rev-vdW-DF2 gives Cd2SeTe (#12) an average Cd-site bond length (5 nearest neighbors) of 2.907 Å.

DFT (PBEsol) gives ZnPtCd2 (#123) (-2.4% isotropic strain within the (001) plane) an average volume per atom of 16.9 A^3/atom.

PBEsol+D3 predicts that Ga2MgGeN4 (#25) has a lowest optical phonon frequency at Γ (imaginary shown as negative) of 132.1 1/cm.

PET-OMat-S (machine-learned potential) gives SnNiAg2 (#6) (+0.75% isotropic strain within the (001) plane) an average volume per atom of 17.4 A^3/atom.